| Formula | Symmetry | Case | Method | Remark | Result |
|---|---|---|---|---|---|
| CrP3O9 | P21/c | - | r2SCAN+U | - | surface V_O formation energy 3.38 eV |
| BaCoO2 | P3_121, no. 152 | - | r2SCAN+U | - | enthalpy of formation -2.09 eV/atom |
| (100) Ag3Al surface | Pmmn, no. 59 | - | r2SCAN meta-GGA | - | surface energy γ 0.99 J m⁻² |
| Mg3V2O8 (magnesium orthovanadate) | Cmce, no. 64 | point defect Mn(V) | the study of a defect (r2SCAN, along one configuration coordinate) | - | defect luminescence FWHM at 300 K 0.65 eV; total Huang-Rhys (HR) factor of the defect centre 10.4 |
| TiNiSi-type LaPtSn | Pnma, no. 62 | - | r2SCAN+rVV10 | - | G 39 GPa; Young's modulus of elasticity 104 GPa |
| SrSb2S4 | P21/c | - | derived from HSE06, and from the study of doping limits (r2SCAN+rVV10, against HSE06's band edges) | - | energy difference between the n-type and p-type doping limits 1.13 eV |
| B19 TiPt | Pmma | - | r2SCAN meta-GGA | - | enthalpy of formation -1.00 eV/atom |
| Ca2HfO4 | Pbam, no. 55 | - | r2SCAN meta-GGA | - | self-trapped hole level depth 1.47 eV; stabilisation energy of the self-trapped hole relative to the delocalised hole 0.45 eV |
| Er2AsCl2 | P-3m1, no. 164 | - | r2SCAN+D4 | 4f moments left out | magnetic moment 0.00 μ_B/atom |
| ZrRh3B | Pm-3m, no. 221 | - | r2SCAN meta-GGA | - | D_calc 9.82 g/cc; energy relative to the most stable decomposition products 36 meV atom⁻¹; cohesive energy 6.44 eV/atom; density of states at the Fermi level 0.02 per eV per atom |
| (01-18) V4C3H surface | R-3m, no. 166 | - | r2SCAN meta-GGA | - | work function Φ 4.10 eV |
| (110) Lu2IrAg surface | Fm-3m, no. 225 | - | r2SCAN+rVV10 | - | work function Φ 3.78 eV |